First-principles data

According to LAK on r2SCAN geometries, a Zn atom (bonded to 4 O; 2.32 Å from the defect) at an O vacancy (charge 0; the missing O was bonded to 1 In and 3 Zn; nearest metals In at 1.7 Å, Zn at 2.0 Å, Zn at 2.3 Å, Zn at 2.5 Å and Zn at 3.4 Å) in a-InGaZnO (In:Ga:Zn = 3:1:2) (remark: such values missed their lab check; a learned potential made the glass; it may ionize in a larger cell) has a zinc-67 quadrupolar coupling C_Q of 34.4 MHz.
According to ωB97M-V//PBE0-D3(BJ), the gas-phase reaction [Mg(OMe)2]2 → 2 Mg(OMe)2 (remark: not checked against measurements) has a ΔH_298K of dissociation of 275.2 kJ mol⁻¹, a reaction Gibbs free energy at 298 K and 1 bar of 237 kJ mol⁻¹, a reaction Gibbs free energy at 500 K and 1 bar of 209 kJ mol⁻¹ and a reaction Gibbs free energy at 700 K and 1 bar of 182 kJ mol⁻¹.
According to HSE06 (relaxed in HSE06), amorphous indium zinc oxide (2:1 In:Zn) with one O replaced by F (Fermi level at the conduction band minimum, against ½F2 and ½O2) (remark: a learned potential made the glass; not checked against measurements; some sites trap no further electrons) has a SD of E_form over sites (charge state +1) of 0.29 eV.
At the rev-vdW-DF2 level, monolayer α-In2Se3 (tetrahedral side up) atop monolayer α-In2Se3 (tetrahedral side down) in the AbBcA BaCcB arrangement (sites lettered from the bottom, anions in capitals, doped by two symmetric gates, carriers at 300 K, atoms held fixed) (remark: not checked against measurements; rough if the carriers fill a light pocket) shows an EF − EV at p = 3×10¹³ cm⁻² of 35 meV, an EF − EV at p = 1×10¹³ cm⁻² of 64 meV, an EF − EV at p = 0.3×10¹³ cm⁻² of 95 meV, an EF − EC at n = 0.3×10¹³ cm⁻² of 70 meV, an EF − EC at n = 1×10¹³ cm⁻² of 149 meV and an EF − EC at n = 3×10¹³ cm⁻² of 378 meV.
According to DFT-LDA, wurtzite AlN with La on 8.33% of the cation sites, with the dopants filling whole columns along c (stress-free, Al44La4N48 cell) (remark: the same calculation in r2SCAN+rVV10 missed its lab check) has an ion-clamped dielectric constant perpendicular to c of 5.02 and an electronic contribution-only relative permittivity ε∞,33, 3 ∥ c of 5.09.
At the rev-vdW-DF2 level, PH3(ads) on Al-terminated CuAl2(001), θ phase (remark: this method missed its lab check) shows an adsorption energy, with more negative values meaning stronger binding of -0.52 eV.
According to RPBE//rev-vdW-DF2, the reaction Co(Cp)* → Co* + (Cp)* on Co/Si-terminated CoSi2(110) has a forward barrier Ea,fwd, referenced to the adsorbed reactant of 0.19 eV.
According to LAK on r2SCAN geometries, an O atom (bonded to 1 In, 1 Ga and 1 Zn; 3.51 Å from the defect) at interstitial H (charge -1; as a hydroxyl; nearest metals Zn at 2.3 Å, Zn at 2.6 Å, Zn at 2.6 Å, In at 2.7 Å and Ga at 3.0 Å) in a-InGaZnO (In:Ga:Zn = 5:1:3) (remark: such values missed their lab check; a learned potential made the glass; it may ionize in a larger cell; metals trap two of the electrons, and in HSE06 such forms are almost never as stable as charge +1) has a ¹⁷O quadrupole coupling constant (C_Q) of 5.15 MHz.
According to r2SCAN-D4//PBE0-D3(BJ), the gas-phase reaction ScCp2(NH2) → ScCp2 + NH2 (remark: not checked against measurements) has a DH_298 (bond dissociation enthalpy) of 380.9 kJ mol⁻¹.
According to r2SCAN with semicore states, an In atom (bonded to 5 O at 2.08 to 2.33 Å) in amorphous oxide of In and Zn in the atomic ratio 1:3 (defect-free, quenched sample 3) (remark: such values missed their lab check, which had only other elements; a learned potential made the glass) has a ¹¹⁵In NQCC (C_Q) of -293 MHz.
At the r2SCAN molecular dynamics level, the recoil ejection of GeH from the surface of Ge(111), with one H on each top Ge atom (kick along the outward normal to the group GeH as a whole, which has 3 Ge-Ge bonds to the surface and whose Ge lies 1.55 Å below the highest atom, 1.25 nm² cell at 0 K, one trajectory after a recoil of 7.214 eV) shows a GeH kinetic energy perpendicular to the surface at 13.56 fs of 6.23 eV, a GeH kinetic energy perpendicular to the surface at 26.65 fs of 4.36 eV, a GeH kinetic energy perpendicular to the surface at 42.05 fs of 2.56 eV, a GeH kinetic energy perpendicular to the surface at 63.59 fs of 1.56 eV, a GeH kinetic energy perpendicular to the surface at 92.33 fs of 0.84 eV and a GeH kinetic energy perpendicular to the surface at 129.98 fs of 0.69 eV.
According to optB88-vdW//rev-vdW-DF2, dissociation of adsorbed SiBr3I into SiBr2I* and Br* on Si-terminated Mo3Si(110) (remark: not checked against measurements) has a ΔE of reaction with adsorbates at infinite separation of -1.60 eV.
At the r2SCAN meta-GGA level, a Zn atom (bonded to 4 O at 1.94 to 2.12 Å) in a-InGaZnO (In:Ga:Zn = 2:2:1) (defect-free, quenched sample 2) (remark: such values missed their lab check; a learned potential made the glass) shows a zinc-67 quadrupolar coupling C_Q of -17.6 MHz and an asymmetry parameter η of the electric field gradient tensor of 0.55.
At the transition-state theory on optB88-vdW//r2SCAN+rVV10 level, H2O adsorbed on a full inhibitor layer of butanethiol (bound by BuSH + OH* → C4H9S* + H2O; 3.1 per nm²) on amorphous Ta2O5 with 4.7 OH per nm² (1.27 nm² cell) (remark: r2SCAN+rVV10 missed its lab check on layers' densities and losses; one patch of a glass that a learned potential made; the slab has a lower form) shows an Arrhenius E_des for intact molecular desorption at 250 °C of 0.74 eV, a log10 of the first-order rate constant for molecular desorption in s⁻¹ at 150 °C of 7.8, a log10 of the first-order rate constant for molecular desorption in s⁻¹ at 250 °C of 9.5, a log10 of the first-order rate constant for molecular desorption in s⁻¹ at 350 °C of 10.7 and a log10 of the first-order rate constant for molecular desorption in s⁻¹ at 450 °C of 11.5.
At the scalar-relativistic r2SCAN level, the F–Ru pair (neutral atoms, isolated) (lowest electronic state found, relative to the separate atoms) (remark: not checked against measurements) shows an interaction energy at a separation of 1.1 Å of 27.44 eV, an interaction energy at a separation of 1.2 Å of 14.65 eV, an interaction energy at a separation of 1.3 Å of 6.581 eV, an interaction energy at a separation of 1.4 Å of 1.674 eV, an interaction energy at a separation of 1.5 Å of -1.162 eV and an interaction energy at a separation of 1.6 Å of -2.839 eV.
According to r2SCAN+rVV10, W_n (n = 4) on an α-cristobalite SiO2(101) slab carrying 4.9 surface NH2 groups/nm² (unreacted with the surface) (remark: this method missed its lab check; may include a change of the surface itself; rests on an intact structure that is metastable against reacting with the surface; the surface is metastable, as it has a lower form; the flat form isn't level) has an energy of the heaped or upright form less the flat-lying form of 0.53 eV.
At the rev-vdW-DF2//r2SCAN+rVV10 level, the reaction H2O(g) → O(surface) + H2(g) on Al(111) + 14.5 O/nm² (adsorbed on the bare surface) (0.83 nm² cell) (remark: r2SCAN+rVV10 missed its lab check) shows a coverage-averaged reaction energy, 0 → this coverage of -2.43 eV.
According to HSE06 on r2SCAN geometries, an O atom (bonded to 2 In and 2 Ga; to 1 In and 2 Ga without the defect; 3.30 Å from the defect) at an O vacancy (charge 0; the missing O was bonded to 2 In and 1 Ga; nearest metals In at 1.8 Å, In at 2.3 Å, Ga at 3.0 Å, Ga at 3.1 Å and Ga at 3.3 Å) in amorphous oxide of In and Ga in the atomic ratio 1:1 (remark: such values missed their lab check; a learned potential made the glass; the sign means little, as η is near 1) has a ¹⁷O quadrupole coupling constant (C_Q) of -1.41 MHz.
At the optB88-vdW//rev-vdW-DF2 level, the reaction Mo(CH2CHCH2)Cp(CO)2* → Mo(CH2CHCH2)(CO)2* + (Cp)* on Mo(110) precovered with 11.4 H per nm² (1.75 nm² cell) (remark: the same calculation in rev-vdW-DF2 missed its lab check on clean surfaces' barriers; a lower path may have been missed; only an estimate, as no saddle converged; DFT didn't follow the whole path) shows an energy of the activated complex relative to the reactant in the gas phase of 0.48 eV.
At the r2SCAN meta-GGA level, an O atom (bonded to 3 In; 2.04 Å from the defect) at interstitial H (charge +1; as a hydroxyl; nearest metals In at 2.6 Å, In at 2.6 Å, In at 2.6 Å, In at 3.1 Å and In at 3.5 Å) in In2O3 (amorphous) (remark: not checked against measurements; a learned potential made the glass; without the cell's charged background, about 0.2 eV higher per unit of positive charge; with the core hole its sign may differ) shows an O 1s binding energy shift without final-state effects, relative to the O average in the defect-free film of -0.03 eV and a ΔEB(O 1s, initial state) with respect to the same site in the defect-free cell of 0.26 eV.
At the RPBE//rev-vdW-DF2 level, the reaction MoO(NH2)Cl* → MoO(NH2)* + Cl* on Mo/N-terminated β-Mo2N(001) shows a forward barrier Ea,fwd, referenced to the adsorbed reactant of 0.05 eV.
At the r2SCAN on r2SCAN+rVV10 geometries level, a Mo atom (bonded to 6 F, and to N of the surface) of intact adsorbed MoF6 on clean (100)-oriented TiN surface (coverage 0.86 per nm²) shows a net Bader charge of the molybdenum atom in the ground state of 2.31 e, a Bader atomic charge q(Mo) in the core-hole final state, hole charge counted of 1.95 e and a number of electrons gained by the adsorbate on core-hole formation from Bader analysis, which overestimates the charge transfer of 1.15.
According to GGA-PBEsol, wurtzite AlN with Zn on 8.33% of the cation sites and Hf on 8.33% of the cation sites ((0001) film at 0% biaxial strain, one quasi-random Al40Zn4Hf4N48 cell) (remark: not checked against measurements) has a piezoelectrically stiffened longitudinal sound velocity along the c axis of 8.72 km/s.
At the scalar-relativistic r2SCAN level, an isolated pair of neutral Al and Cs atoms (lowest electronic state found, spin-unrestricted) shows a number of excess majority-spin electrons at a distance of 0.25 Å of 2, a number of excess majority-spin electrons at a distance of 0.3 Å of 2, a number of excess majority-spin electrons at a distance of 0.35 Å of 2, a number of excess majority-spin electrons at a distance of 0.4 Å of 2, a number of excess majority-spin electrons at a distance of 0.45 Å of 2 and a number of excess majority-spin electrons at a distance of 0.5 Å of 4.
According to LC-ωPBE-D3(BJ)/SMD//B3LYP-D4, the aqueous cleavage of the Ge-O bond of Ge(OH)3-OGe(OH)3 (a cluster model of GeO2) by HF2⁻ with NH4⁺ (3 further explicit waters, etchant at 1 mol/L, its parts already together, associative path) (remark: this method missed its lab check) has a G(reactant complex) − G(separated reactants) at 25 °C of 13.9 kJ mol⁻¹, a ΔG_TS1 relative to the sum of the isolated reactants (Ge–F bond making, T = 25 °C) of 27.1 kJ mol⁻¹, a ΔG of the first intermediate (adduct) vs. separated reactants at 25 °C of 10.9 kJ mol⁻¹, a ΔG(separated reactants → adduct Int2) at 25 °C of 13.1 kJ mol⁻¹, a Gibbs free energy change from the isolated reactants to transition state 3 (germanium–oxygen bond scission) at 25 °C of 22.2 kJ mol⁻¹ and a Gibbs free energy of the product complex relative to the separated reactants at 25 °C of 18.5 kJ mol⁻¹.
According to r2SCAN+rVV10, a free-standing (111) film of 5 cation layers cut from polar orthorhombic (Pca21) HfO2 (polar axis c, with 2 × (O replaced by 2 F) on each face per 45 Å² cell) (remark: not checked against measurements; includes the effect of the field from its faces' net charge; it may have no barrier to the lower form; only metastable) has an excess stress per surface in the direction of the 7.11 Å cell edge (positive values tensile) of 0.82 N/m, an excess stress per surface transverse to the 7.11 Å cell edge (positive values tensile) of 0.91 N/m and an unsigned excess shear stress τ per film face along the cell's 7.11 Å side of 0.18 N/m.
According to optB88-vdW//rev-vdW-DF2, PH3 on the Ru/Si-terminated CsCl-type RuSi(110) surface (remark: the same calculation in rev-vdW-DF2 missed its lab check on binding energies; some starts fell apart, so it may be short-lived) has a harmonic-oscillator adsorption free energy at 10 Pa, 200 °C of -0.23 eV, a harmonic-oscillator adsorption free energy at 10 Pa, 300 °C of -0.01 eV and a harmonic-oscillator adsorption free energy at 10 Pa, 400 °C of 0.22 eV.
At the PBEsol on HSE06 geometries level, a V_Ga-V_As pair in GaAs (charge +1, spin 1/2, about Cs symmetry, nucleus: Ga with 4 As at 2.44 to 2.50 Å, 5.91 Å from the atom with the most spin, mean of 2 alike) (remark: sensitive to the k-mesh) shows a net unpaired spin inside the atomic Voronoi polyhedron of 0.021 electrons.
At the LAK on r2SCAN geometries level, a Zn atom (bonded to 4 O; 2.40 Å from the defect) at interstitial H (charge +1; as a hydroxyl; nearest metals Zn at 2.4 Å, Zn at 2.5 Å, Zn at 2.6 Å, In at 2.8 Å and In at 3.6 Å) in a-InGaZnO (In:Ga:Zn = 4:2:3) (remark: such values missed their lab check; a learned potential made the glass; includes a lasting rearrangement of the glass) shows a zinc-67 quadrupolar coupling C_Q of 22.9 MHz.
According to ωB97X-D3(BJ), gaseous OsO2Cl2⁻ (doublet, anion of: dichlorodioxoosmium) has a net Hirshfeld charge on the Os atom of 0.40 e, a Hirshfeld charge q(O) per atom of -0.39 e, a Hirshfeld charge q(Cl) per atom of -0.31 e, a net Hirshfeld spin population at the Os site of 0.52, a per-atom O Hirshfeld spin population of 0.23 and a per-atom Cl Hirshfeld spin population of 0.00.
At the r2SCAN-D4//ωB97X-D3(BJ) level, gas-phase FeBr2⁺ production via e⁻ + FeBr2(CO) → FeBr2⁺ + CO + 2e⁻ (remark: not checked against measurements) shows a 0 K thermochemical threshold energy of 10.00 eV.
At the ωB97X-D3(BJ) level, gaseous TeMe(SH)⁻ (doublet, anion of: methyl(sulfanyl)tellurium) shows a net Hirshfeld charge on the Te atom of -0.32 e, a Hirshfeld charge of the methyl ligand of -0.17 e, a Hirshfeld charge of the sulfanyl group of -0.51 e, a net Hirshfeld spin population at the Te site of 0.60, a Hirshfeld spin population on the methyl ligand of 0.03 and a Hirshfeld spin population on the sulfanyl ligand of 0.37.